Simulation summary

NbIrNi4 [F-43m]; GGA-PBEsol; density of states N(E) averaged over approximately EF ± 0.4 eV 1.116 states/eV per atom
Zr2AuGe2 [P4/mbm], Ti substituting for Zr, 1 in 12; GGA-PBEsol; density of states N(E) averaged over approximately EF ± 0.4 eV 0.436 states/eV per atom
W6Mo [Fmmm, No. 69]; GGA-PBEsol; E_form 0.00 eV per atom
WPd4 [R-3m, No. 166], (10-11) surface plane, film 4.8 angstroms in thickness; r²SCAN; average nearest-neighbor distance 2.621 angstrom; extent of the slab's atomic coordinates along the surface normal 4.622 angstrom; minimum nearest-neighbour distance 2.538 angstrom